Calculated properties

## ordered Cd₀.₇₅Zn₀.₂₅S (110) surface (P4̄3m, no. 215), outermost layer S, subsurface 2 Cd and, on the other side, outermost layer CdZnS₂, subsurface S
r2SCAN results
avg. surface energy γ_s: 0.47 J/m^2
mean surface stress (f_xx + f_yy)/2 (tension positive): 0.1 N/m

## orthorhombic B₂Os (010) surface, outermost layer B, subsurface B and, on the other side, outermost layer Os, subsurface B
r2SCAN results
avg. surface energy γ_s: 3.55 J/m^2
mean surface stress (f_xx + f_yy)/2 (tension positive): 2.3 N/m

## Nb₆PdRu (110) surface (Pm3̄, no. 200), outermost layer RuPd, subsurface 2 Nb and, on the other side, outermost layer 2 Nb, subsurface 2 Nb and 2 Nb
r2SCAN results
avg. surface energy γ_s: 2.72 J/m^2
mean surface stress (f_xx + f_yy)/2 (tension positive): 2.1 N/m

## TbMn4Al8 (I4/mmm), (110) surface, ending in 2 Mn over 2 Al and, on the other side, ending in 2 Al over 2 Al and TbMn2
r2SCAN results
avg. surface energy γ_s: 1.76 J/m^2
mean surface stress (f_xx + f_yy)/2 (tension positive): 0.7 N/m

## La₃NiSi₃ (011) surface (Imm2, no. 44), outermost layer La, subsurface Si and Ni and, on the other side, outermost layer La, subsurface La, Si and Si
r2SCAN results
avg. surface energy γ_s: 1.34 J/m^2
mean surface stress (f_xx + f_yy)/2 (tension positive): 1.3 N/m

## Nb6O (C2/m), (010) surface, ending in Nb2O over 2 Nb and, on the other side, ending in 2 Nb over 2 Nb
r2SCAN results
avg. surface energy γ_s: 2.62 J/m^2
mean surface stress (f_xx + f_yy)/2 (tension positive): 1.0 N/m

## La₅Si₃ (001) surface (I4/mcm, no. 140), outermost layer Si, subsurface 2 La and, on the other side, outermost layer 2 La, subsurface LaSi₂
r2SCAN results
avg. surface energy γ_s: 0.81 J/m^2
mean surface stress (f_xx + f_yy)/2 (tension positive): 0.4 N/m

## Sn₃Zr₅ (101̄1) surface (P6₃/mcm, no. 193), outermost layer 2 Zr, subsurface Sn and, on the other side, outermost layer Sn, subsurface Zr
r2SCAN results
avg. surface energy γ_s: 1.72 J/m^2
mean surface stress (f_xx + f_yy)/2 (tension positive): 1.5 N/m

## Ir₃LaSi₇ (0001) surface (R3̄c, no. 167), outermost layer La, subsurface 3 Si and, on the other side, outermost layer 3 Si, subsurface Ir₃Si
r2SCAN results
avg. surface energy γ_s: 1.71 J/m^2
mean surface stress (f_xx + f_yy)/2 (tension positive): 2.3 N/m

## AuFNi (010) surface (Cmc2₁, no. 36), outermost layer half a plane of Ni, subsurface F and, on the other side, outermost layer half a plane of Ni, subsurface Au
r2SCAN results
avg. surface energy γ_s: 1.20 J/m^2
mean surface stress (f_xx + f_yy)/2 (tension positive): -0.8 N/m

## ordered Hf₀.₅Zr₀.₅O₂ (103) surface (I4₁md, no. 109), outermost layer 2 O, subsurface HfZr (out of Hf₃Zr), 2 O, 2 O and 2 O and, on the other side, outermost layer 2 O, subsurface 2 Hf (out of Hf₃Zr), 2 O, 2 O and 2 O
r2SCAN results
avg. surface energy γ_s: 1.32 J/m^2
energy of occupied surface states above the valence band maximum: 1.11 eV
mean surface stress (f_xx + f_yy)/2 (tension positive): 4.5 N/m

## CuO₃Y (010) surface (Pnma, no. 62), outermost layer half a plane of Cu, subsurface O
r2SCAN results
avg. surface energy γ_s: 1.80 J/m^2
energy of occupied surface states above the valence band maximum: 0.29 eV
mean surface stress (f_xx + f_yy)/2 (tension positive): 0.3 N/m

## Al₃Ru₄Ti (101) surface (I4/mmm, no. 139), outermost layer half a plane of Ru, subsurface Ti and, on the other side, outermost layer half a plane of Ru, subsurface Al, Ru, Al, Ru and Al
r2SCAN results
avg. surface energy γ_s: 2.87 J/m^2
mean surface stress (f_xx + f_yy)/2 (tension positive): 2.3 N/m

## ZrPtGa (P-62c), (11-22) surface, ending in Pt over ZrPt and, on the other side, ending in Pt over Ga
r2SCAN results
avg. surface energy γ_s: 1.71 J/m^2
mean surface stress (f_xx + f_yy)/2 (tension positive): 2.1 N/m

## Fe₂Ta (101̄1) surface (P6₃/mmc, no. 194), outermost layer 2 Fe, subsurface Fe and, on the other side, outermost layer Ta, subsurface TaFe
r2SCAN results
avg. surface energy γ_s: 3.00 J/m^2
mean surface stress (f_xx + f_yy)/2 (tension positive): 1.9 N/m

## La₃ScTe₆Y₂ (001) surface (C2/m, no. 12), outermost layer Te, subsurface Sc and, on the other side, outermost layer La, subsurface Te
r2SCAN+rVV10 results
avg. surface energy γ_s: 0.96 J/m^2
mean surface stress (f_xx + f_yy)/2 (tension positive): 0.7 N/m

## AgF₁₁PdZr₂ (111̄) surface (C2/m, no. 12), outermost layer F, subsurface AgF and F and, on the other side, outermost layer F, subsurface F
r2SCAN results
avg. surface energy γ_s: 0.48 J/m^2
depth of empty surface states below the conduction band minimum: 0.77 eV
mean surface stress (f_xx + f_yy)/2 (tension positive): 0.4 N/m

## HoMgSn (101) surface (I4/mmm, no. 139), outermost layer Mg, subsurface Ho and, on the other side, outermost layer Ho, subsurface Sn
r2SCAN results
avg. surface energy γ_s: 1.35 J/m^2
mean surface stress (f_xx + f_yy)/2 (tension positive): 0.3 N/m

## Ag₃Ge₃P₆Sn₂ (211) surface (I4̄3m, no. 217), outermost layer Ag, subsurface Ge₂P₂ and, on the other side, outermost layer Ag, subsurface 2 Sn, P, 2 P and Ge₂P₄
r2SCAN results
avg. surface energy γ_s: 0.79 J/m^2
mean surface stress (f_xx + f_yy)/2 (tension positive): 1.2 N/m

## Si₂WZr₂ (110) surface (P4/mbm, no. 127), outermost layer Zr₂Si₂, subsurface Si and, on the other side, outermost layer Si, subsurface Zr
r2SCAN results
avg. surface energy γ_s: 2.52 J/m^2
mean surface stress (f_xx + f_yy)/2 (tension positive): 2.2 N/m

## LaO₆PtSr₂ (001) surface (P2₁/c, no. 14), outermost layer O, subsurface 2 Sr and, on the other side, outermost layer 2 O, subsurface LaPt
r2SCAN results
avg. surface energy γ_s: 1.07 J/m^2
mean surface stress (f_xx + f_yy)/2 (tension positive): 0.4 N/m

## Pt₁₁Zr₉ (321) surface (I4/m, no. 87), outermost layer Pt, subsurface Zr₂Pt₂ and, on the other side, outermost layer Pt, subsurface Pt and Zr₂Pt₂
r2SCAN results
avg. surface energy γ_s: 1.58 J/m^2
mean surface stress (f_xx + f_yy)/2 (tension positive): 0.9 N/m

## B₂FO₄Sb (112̄0) surface (P3₂, no. 145), outermost layer F (out of OF), subsurface B (out of SbB₂), O, Sb, half a plane of O and O and, on the other side, outermost layer F, subsurface half a plane of O, B, BO, Sb, OF, SbB (out of SbB₂), O, O, O (out of OF) and 2 O
r2SCAN results
avg. surface energy γ_s: 0.36 J/m^2
depth of empty surface states below the conduction band minimum: 0.82 eV
mean surface stress (f_xx + f_yy)/2 (tension positive): -0.2 N/m

## CdNa₂Sb₂Yb (001) surface (Pmc2₁, no. 26), outermost layer Cd, subsurface 2 Sb and, on the other side, outermost layer Na, subsurface Yb
r2SCAN+rVV10 results
avg. surface energy γ_s: 0.83 J/m^2
mean surface stress (f_xx + f_yy)/2 (tension positive): 0.2 N/m